Formula; Space group; System; Functional; Remark; Result
Li atom occupying an Cu site in amorphous Cu50Ta50; -; site-averaged; RPBE on r²SCAN geometries; "the same calculation in r2SCAN missed its lab check; a learned potential made the glass; only 1 site gave a value; sites were chosen for an easy hop of the host's atom"; activation energy of the vacancy hop relative to Cu's own (barrier difference less binding) -0.34 eV
rutile SnO2; P42/mnm; Hg on Sn's site, charge -1, spin 1/2, about C2h symmetry, nucleus: Sn with 6 O at 2.05 to 2.07 Å, 6.73 Å from the atom with the most spin, mean of 2 alike; PBEsol on HSE06 geometries; the isotropic part lacks core polarization; "isotropic ¹¹⁹Sn hyperfine coupling a -57.9 MHz; axial ¹¹⁹Sn hyperfine coupling b (A∥ = a + 2b) -3.39 MHz"
amorphous indium gallium zinc oxide with an atomic ratio of In:Ga:Zn = 1:3:6; -; "O atom (bonded to 1 In and 3 Zn; 3.92 Å from the defect) at interstitial H (charge -1; as H on metal; nearest metals Zn at 1.6 Å, Zn at 1.9 Å, Zn at 2.7 Å, Ga at 2.9 Å and Zn at 3.3 Å)"; HSE06 on r²SCAN geometries; "such values missed their lab check; a learned potential made the glass; usually not the lowest form at this charge; includes a lasting rearrangement of the glass"; quadrupole coupling C_Q of ¹⁷O 3.07 MHz
complex of Rh(CH3)F5 with In(CH3)2F formed when RhF6 and In(CH3)3 exchange ligands in the gas phase; -; quartet state; r²SCAN-D4//ωB97X-D3(BJ); not checked against measurements; enthalpy at 298 K relative to the separated reactants -402.0 kJ/mol